Calculated properties

alpha-aluminium, tantalum on a lattice site, 1.85% Ta doping by PBEsol (remark: doubtful: the k-mesh, or the interpolation on it, may be too coarse) -> electronic density of states near the Fermi level (within about 0.4 eV) 0.380 states/eV per atom
Ba-Zn-Ga compound BaZnGa (P6_3/mmc, hexagonal), (11-20) slab, 6.5 Å thick film by r2SCAN+SOC -> surface energy per unit area 0.69 J/m^2
uranium trisilicide (USi3) (Pm-3m, cubic), yttrium-for-uranium substitution, 1 out of 8 by r2SCAN -> substitution energy E_sub 0.56 eV
Sr-Pd-Zn-Al compound Sr2Pd3ZnAl4 (P-4m2, tetragonal) by r2SCAN -> average volume per atom 20.2 Å3/atom
In3N2As (Cm, monoclinic) by r2SCAN -> unit-cell parameter a 14.14 Å, lattice parameter b 3.780 Å, c-axis lattice parameter 8.885 Å
Sr2Au3Sn4Ge (strontium gold tin germanide) (C222, orthorhombic), copper-for-gold substitution (5-fold site), 1 out of 9 by PBEsol -> substitution energy E_sub 0.55 eV
Co-Ni-Al compound CoNi2Al4 (R-3m, rhombohedral), (0001) slab, 6.5 Å thick film by HSE06 -> WF 4.65 eV
FrLiHgSe2 (I-4m2), (100) surface, 4.4 Å film by HSE06 -> calculated VBM–CBM gap 2.52 eV
Cd2SSe (Pm, monoclinic), indium-for-cadmium substitution (site 1 of 6), 1 out of 12 by TM (remark: doubtful: it includes the strain energy of another functional's geometry) -> substitution energy E_sub 0.73 eV
fcc iridium (Fm-3m, cubic), yttrium on a lattice site, 1 out of 27 by HSEsol -> electronic density of states near the Fermi level (within about 0.4 eV) 0.708 states/eV per atom
Ba2SbTe5 (I4mm, tetragonal), tin-for-antimony substitution, 1 out of 4 by optB88-vdW (remark: doubtful: it includes the strain energy of another functional's geometry) -> substitution energy E_sub -0.30 eV
Ta3Nb5As3P5 (P1, triclinic), germanium-for-phosphorus substitution (next to 6 Nb), 1 out of 10 by PET-OMat-S (machine-learned potential) -> substitution energy E_sub 1.67 eV